First-principles data

monoclinic HfO2(-111) hydroxylated to 2.3 bridged and 2.3 terminal OH groups/nm², surface Hf atom (bonded to 6 O, and to N of the adsorbate; 1.5 Å below the adsorbate-free surface's top heavy atom) beside the adsorbed product of the step O-W(NtBu)2(NMe2)* + H2O → O-W(NtBu)2(OH)* + HNMe2 (earlier: W(NtBu)2(NMe2)2 binds at O-H and loses NMe2 as HNMe2), surface coverage 0.76 nm⁻²; HSE06 ΔSCF on r2SCAN+rVV10 geometries (remark: its lab check passed, but had no case like this; the product may have lower forms; less sure for a transition metal in a compound); Hf 4f7/2 CLS relative to the substrate component 0.25 eV